First-principles data

crystal  system  theory  remark  result
reaction Al(CH3)2(Cp)* → Al(CH3)2* + (Cp)* on Al/Sc-terminated Al3Sc(111)  -  harmonic transition-state theory on RPBE//rev-vdW-DF2  -  log₁₀ of the forward rate constant k_f (s⁻¹) at 200 °C 11.1; log₁₀ of the forward rate constant k_f (s⁻¹) at 300 °C 11.4; log₁₀ of the forward rate constant k_f (s⁻¹) at 400 °C 11.6; log10 of the backward rate constant in site⁻¹ s⁻¹ at 300 °C and unit coverages 2.0; log10 of the reactive uptake coefficient per gas-surface collision at T = 300 °C -7.5
gaseous GaCl(NH3)  name: amminechlorogallium  B2GP-PLYP-D3(BJ)//ωB97X-D3(BJ)  not checked against measurements; the ion is at best metastable  E(neutral) − E(anion) at the optimised anion geometry (weakly bound fragments) 0.45 eV
otherwise hydrogen-covered silicon (111) surface  reaction SiH3Cl(g) → SiH3* + Cl* (dissociative adsorption) at two neighbouring top atoms (bare Si and bare Si), periodic surface cell, 1.15 nm²  r2SCAN+rVV10  -  ΔE_ZPE of the intrinsic activation barrier (adsorbed state → TS) 0.00 eV; zero-point correction to E_TS, with the separated reactants as the zero of energy 0.01 eV; ZPE contribution to the adsorption energy of the precursor state before reaction 0.01 eV; zero-point energy correction to the reaction energy from the separated reactants to the product 0.02 eV
reaction Ru(cymene)(chd)(g) + 16 NH3(g) → Ru(s) + 16 HCN(g) + 27 H2(g)  chd: 1,3-cyclohexadiene, cymene: p-cymene  CCSD(T) with measured sublimation enthalpies  -  ΔH(298 K) of reaction 28.15 eV
In-Ga-Zn oxide (amorphous, 1:3:6 metal atomic ratio)  In atom (neighbours O at 2.05, 2.09, 2.14, 2.18 and 2.20 Å; nearest metal Zn at 2.92 Å; 5.15 Å from the defect) at an O vacancy (charge +1; the missing O was bonded to 1 In, 2 Ga and 1 Zn; nearest metals Ga at 1.7 Å, Zn at 2.2 Å, In at 2.6 Å, Ga at 2.8 Å and Ga at 3.1 Å)  LAK on r2SCAN geometries  not checked against measurements; a learned potential made the glass; the isotropic part lacks core polarization; this form is never the stable one in HSE06  A_iso(¹¹⁵In) 49.7 MHz; weakest principal hyperfine coupling to the indium-115 nucleus 47.4 MHz; ¹¹⁵In hyperfine interaction along the principal axis of second-strongest coupling 48.0 MHz; strongest principal hyperfine coupling to the indium-115 nucleus 53.7 MHz
W(110) (clean surface)  reaction MoO2Cl2 → MoOCl2* + O* at a full inhibitor layer of pyridine (bound by pyridine → C5H4N* + ½ H2; 4.7 per nm²), less one molecule per cell,, simulation cell cross-section 1.48 nm²  optB88-vdW//r2SCAN+rVV10  not checked against measurements; the inhibitors move aside, over an unknown barrier  reaction energy from the separated reactants to the adsorbed products -4.17 eV
gas-phase reaction Ru(C6H6)(tmm) → Ru(C6H6) + tmm  tmm: trimethylenemethane  a collision-limit estimate on ωB97M-V//PBE0-D3(BJ) with Lindemann falloff  not checked against measurements; unsure, as CCSD(T) disagrees; a species has a lower, rearranged form  log10(k_max / s⁻¹) at 300 °C in 100 Pa N2, with k_max an upper bound on the rate constant -22.2
antiperovskite Ca3TlN  structure optimized with r2SCAN  PBEsol + Boltzmann transport with a constant relaxation time  the same calculation in r2SCAN missed its lab check on Hall coefficients for a constant mean free path; the mean Hall coefficient's sign depends on the scattering that is assumed  weak-field ordinary Hall coefficient at 295 K 3.66 ×10⁻¹⁰ m³/C
the gas-phase reaction InCl2(OCH2CF3) → InCl2 + OCH2CF3  -  ωB97M-V//PBE0-D3(BJ)  not checked against measurements  bond-breaking enthalpy at 298 K 304.7 kJ/mol; Δ_rG (298 K, 1 bar) 249 kJ/mol; Δ_rG (500 K, 1 bar) 208 kJ/mol; Δ_rG (700 K, 1 bar) 167 kJ/mol
antiparallel HfSe2 bilayer undergoing an interlayer translation from the AbC AcB to the AbC BaC registry  +2% equibiaxial strain, bottom-up stacking notation, uppercase anions  rev-vdW-DF2  the same calculation in r2SCAN+rVV10 missed its lab check; sensitive to the choice of valence shells  Frenkel–Kontorova width of a shear-type domain wall 4.37 nm
gas-phase reaction Ru(dmpd)2 + H2 → Ru(dmpd)H + Hdmpd  dmpd: 2,4-dimethylpentadienyl  PBE0-D3(BJ)  -  absolute value of the TS imaginary frequency 766 cm^-1; interatomic distance of the breaking hydrogen-hydrogen bond in the transition structure 1.505 Å; length of the Ru-C bond being cleaved at the first-order saddle point 2.211 Å; transition-state C-H bond length (bond being formed) 1.601 Å; transition-state Ru-H bond length (bond being formed) 1.603 Å
gas-phase dissociative electron attachment e⁻ + AuMe(CO) → Au(CO) + CH3⁻  -  CCSD(T)//ωB97X-D3(BJ)  not checked against measurements  0 K thermochemical threshold energy 3.43 eV
amorphous InGaZnO4 of low density (5.53 g/cm³)  O atom (bonded to 1 In and 2 Ga; to 1 In and 3 Ga without the defect; 3.32 Å from the defect) at an O vacancy (charge +2; the missing O was bonded to 2 Ga and 1 Zn; nearest metals Ga at 1.8 Å, Zn at 2.0 Å, Ga at 2.1 Å, Ga at 3.3 Å and Ga at 3.7 Å)  LAK on r2SCAN geometries  such values missed their lab check; a learned potential made the glass  ¹⁷O C_Q 5.25 MHz
rutile TiO2 with 1 Ti replaced by Ge in a supercell of 8 formula units  (110) film coherently strained to MoO2, space group Cm, ideal rutile axes with a ≤ b, single domain, constant strain, T = 0 K  DFT (LDA)  the same calculation in r2SCAN+rVV10 missed its lab check; for one orientation of the dopants; the cell is polar, so this may be a frozen ferroelectric's response; undoped rutile TiO2 comes out much too soft  secant permittivity along the film normal between ±1 MV/cm 54.1; out-of-plane polarization change ΔP_⊥ under an applied field of 1 MV/cm 4.71 μC cm⁻²; dielectric energy storage density under a field of 1 MV/cm perpendicular to the film 2.33 J/cm³
In-Ga-Zn oxide (amorphous, 1:3:2 metal atomic ratio)  Ga atom (neighbours O at 1.83, 1.90 and 1.90 Å; nearest metal Ga at 2.99 Å; 1.69 Å from the defect) with the most spin in its sphere at an O vacancy (charge +1; the missing O was bonded to 3 Ga; nearest metals Ga at 1.7 Å, Ga at 1.7 Å, Zn at 3.1 Å, Ga at 3.3 Å and Zn at 3.3 Å)  LAK on r2SCAN geometries  a learned potential made the glass; this form is never the stable one in HSE06  s-projected atomic spin population (PAW sphere) 0.103 electrons; l = 1 projected spin population in the atom's PAW augmentation sphere 0.102 electrons; d-projected spin population within the atomic PAW sphere 0.007 electrons
gas-phase dissociation Fe(CO)4(OH2)⁻ (in loosely held pieces) → Fe(CO)3(OH2)⁻ (as loosely held pieces) + CO  -  ωB97M-V//ωB97X-D3(BJ)  not checked against measurements; the double hybrid and the other functionals disagree; a ground state's spin is unsure  ΔE of dissociation at 0 K 1.81 eV